Calculated properties

Task: estimate the PBEsol result for Hg3ZnSe2Te2 in #25.
Answer: length of lattice vector a 4.368 Å, b 8.817 Å, c 6.197 Å, mass density 7.515 g cm⁻³ and ⟨dNN⟩ 2.619 Å

Task: estimate the PBEsol+U+SOC result for EuPdGe3 in #107 (using the EuNiGe3 cell parameters).
Answer: net magnetization 1.38 μB per atom

Q: What does r²SCAN+D3(BJ)-ATM give for TiO2-II in #60 (strained +5.4% in shear between [001] and [100])?
A: The static dielectric constant ε0 is 68.2.
Measurements on unstrained TiO2 (rutile, P42/mnm) find a static permittivity of 100 (298 K).

Q: What does PBEsol give for Lu2Pd2PBiO2 in #99?
A: The density of states within about 0.2 eV of the Fermi energy is 0.624 states/eV per atom, the VRH shear modulus G is 22.91 GPa, the VRH-averaged elastic modulus E is 62.72 GPa, the elastic tensor component C11 is 124.5 GPa, the elastic tensor component C12 is 92.56 GPa and the elastic tensor component C13 is 58.59 GPa.

Task: estimate the AM05 result for Sc2AgZn in #63.
Answer: density of states within about 0.2 eV of the Fermi energy 0.847 states/eV per atom

Task: estimate the HSE06 result for Ta3Pd2 in I4/mmm (+2% biaxial strain in the (001) plane).
Answer: minimum optical phonon frequency ω_min at the Γ point (imaginary modes negative) 96.97 cm^-1

Q: What does r2SCAN give for SrAgIn in #44 (-0.75% equibiaxial strain in (001))?
A: The theoretical bandgap is 0.00 eV.

Task: estimate the HSE06 result for h-ZrRuP in #189.
Answer: average volume per atom 15.0 Å³ per atom